CH$_3$I(a) → CH$_3$(a) + I(a) on TiN(100)-N/Ti was studied in harmonic transition-state theory on RPBE//rev-vdW-DF2, where its log10(k$_{rev}$/s⁻¹) at 300 °C, per site at unit coverages equals -3.5 and its log10 of the reaction probability per gas-surface collision at 300 °C equals -6.6.

SiHI(ads) → SiI(ads) + H(ads) on Ni-terminated δ-Ni$_2$Si(100) (axes b < a < c) was studied in harmonic transition-state theory on optB88-vdW//rev-vdW-DF2 (remark: the same calculation in rev-vdW-DF2 missed its lab check on barriers; a bond is so stretched that an adsorbate may be little more than its pieces), where its log10(k$_{rev}$/s⁻¹) at 300 °C, per site at unit coverages equals 12.6.

Within harmonic transition-state theory on r²SCAN+rVV10//rev-vdW-DF2, the reaction CuCl* → Cu* + Cl* on Al-terminated θ-CuAl2(001) precovered with 21.9 Cu per nm² (simulation cell of 1.46 nm² in the surface plane) (remark: the same calculation in rev-vdW-DF2 missed its lab check on clean surfaces' barriers; the surface itself rearranges; the layer rearranges into a lower form than its reference; the layer has a lower arrangement that the search missed; the layer is metastable; no saddle was found on the path; may be too fast, as any rise to the separated fragments isn't counted; a reactant or product has no intact minimum) is found to have a log10(k$_{rev}$/s⁻¹) at 300 °C, per site at unit coverages of 13.1.

*SiHOCH$_3$ → *SiOCH$_3$ + *H on NbSi$_2$(10-12) (Si-terminated) was studied in harmonic transition-state theory on RPBE//rev-vdW-DF2, where its log10(k$_{rev}$/s⁻¹) at 300 °C, per site at unit coverages equals 8.5.

H$_2$* + O* → OH* + H* on Mo(110) predosed to 10.7 O per nm² (simulation cell of 1.12 nm² in the surface plane) was studied in harmonic transition-state theory on r²SCAN+rVV10//rev-vdW-DF2 (remark: the same calculation in rev-vdW-DF2 missed its lab check on clean surfaces' barriers; the layer rearranges into a lower form than its reference; the layer has a lower arrangement that the search missed; the layer rearranges into a higher form than its reference, and a lower one may exist), where its log10(k$_{rev}$/s⁻¹) at 300 °C, per site at unit coverages equals -0.5.

the surface reaction CH$_2$CH$_2$I_ads → C$_2$H$_4$_ads + I_ads on single-crystal Rh(111) was studied in harmonic transition-state theory on RPBE//rev-vdW-DF2 (remark: no saddle, as the path falls straight to the products; a reactant or product has no intact minimum), where its log10(k$_{rev}$/s⁻¹) at 300 °C, per site at unit coverages equals -0.3.

Within harmonic transition-state theory on RPBE//rev-vdW-DF2, the reaction Pt(CH3)3(Cp)* → Pt(CH2)(CH3)2(Cp)* + H* on Si-terminated PtSi(011) (axes b < a < c) is found to have a log10(k$_{rev}$/s⁻¹) at 300 °C, per site at unit coverages of -11.1 and a log10 of the reaction probability per gas-surface collision at 300 °C of -18.2.

the reaction MoO2Cl2* → MoO2Cl* + Cl* on Si-terminated tetragonal MoSi2(112) precovered with 12.1 O per nm² (1.24 nm² cell) was studied in harmonic transition-state theory on optB88-vdW//rev-vdW-DF2 (remark: the same calculation in rev-vdW-DF2 missed its lab check on clean surfaces' barriers; the surface itself rearranges; the layer rearranges into a higher form than its reference, and a lower one may exist; the layer has a lower arrangement that the search missed; the saddle has no imaginary mode on a rigid slab; may include a further rebuilding of the surface; DFT didn't follow the whole path), where its log10(k$_{rev}$/s⁻¹) at 300 °C, per site at unit coverages equals -5.0.

the reaction MoO(HCl)(NH)Cl3* → MoO(NH)Cl3* + HCl* on Mo/N-terminated β-Mo2N(001) was studied in harmonic transition-state theory on r²SCAN+rVV10//rev-vdW-DF2 (remark: the same calculation in rev-vdW-DF2 missed its lab check on barriers; no saddle, as the path falls straight to the products), where its log10(k$_{rev}$/s⁻¹) at 300 °C, per site at unit coverages equals -0.7.

the Al(CH$_2$CHCH$_2$)(C$_2$H$_5$)* fragmentation step giving Al(C$_2$H$_5$)* + CH$_2$CHCH$_2$* on a RhAl(110) slab with an Al/Rh mixed termination was studied in harmonic transition-state theory on r²SCAN+rVV10//rev-vdW-DF2 (remark: the same calculation in rev-vdW-DF2 missed its lab check on barriers), where its log10(k$_{rev}$/s⁻¹) at 300 °C, per site at unit coverages equals 7.4.

Within harmonic transition-state theory on r²SCAN+rVV10//rev-vdW-DF2, the reaction Co(iPr-amd)2* → Co(iPr-amd)* + iPr-amd* on Co/Si-terminated CoSi(100) (iPr-amd: N,N'-diisopropylacetamidinate) (remark: the same calculation in rev-vdW-DF2 missed its lab check on barriers; the energy of spin polarization is rev-vdW-DF2's; may be off by tenths of an eV, from the treatment of spin; may be bound too weakly, as this method favours another spin; the barrier may be far too high, as the path may not begin at the reactant's lowest pose; only an estimate, as no saddle converged; the slab's lower magnetic state isn't used) is found to have a log10(k$_{rev}$/s⁻¹) at 300 °C, per site at unit coverages of -9.0.

the reaction Ti(cyclo[CCHCHCHCH])(Cp)* → Ti(Cp)* + cyclo[CCHCHCHCH]* on Si-terminated C54-TiSi2(111) was studied in harmonic transition-state theory on r²SCAN+rVV10//rev-vdW-DF2 (remark: the same calculation in rev-vdW-DF2 missed its lab check on barriers; the surface itself rearranges), where its log10(k$_{rev}$/s⁻¹) at 300 °C, per site at unit coverages equals 4.2.